Compound & Symmetry & System & Functional & Result \\
\hline
Ta₃WS₈ & Imm2, orthorhombic & -1.2% biaxial strain parallel to (010) & PBE+D3(BJ) & longest S bond length in the first coordination shell 2.456 angstrom; (010) out-of-plane strain 0.330 % \\
chromium sulfur bromide & Pmmn, orthorhombic & ε_[001] = +0.8%, uniaxial & rev-vdW-DF2 & longest S bond length in the first coordination shell 2.392 angstrom; average transverse strain -0.074 % \\
demicheleite-(Cl) (bismuth sulfide chloride) & Pnma, orthorhombic & +1.5% biaxial strain parallel to (001) & PBE+D3(BJ) & longest S bond length in the first coordination shell 2.729 angstrom; (001) out-of-plane strain -2.159 % \\
KCuZrS₃ & Cmcm, orthorhombic & -1% biaxial strain parallel to (100) & DFT-PBE & longest S bond length in the first coordination shell 2.601 angstrom; (100) out-of-plane strain 0.304 % \\
silver sulphide & Cmcm, orthorhombic & -1.6% biaxial strain parallel to (001) & DFT-PBEsol & longest S bond length in the first coordination shell 2.589 angstrom \\
Rb₂Ni₃S₄ & Fmmm, orthorhombic & ε_[010] = -0.75%, uniaxial & DFT-PBEsol & longest S bond length in the first coordination shell 2.187 angstrom; average transverse strain 0.273 % \\
InGaS₃ & Cm, monoclinic & +1.5% biaxial strain parallel to (010) & DFT (LDA) & longest S bond length in the first coordination shell 2.675 angstrom; (010) out-of-plane strain -0.859 % \\
manganese disulfide & Pnnm, orthorhombic & +3% biaxial strain parallel to (001) & DFT-PBE & longest S bond length in the first coordination shell 2.476 angstrom; (001) out-of-plane strain -1.174 % \\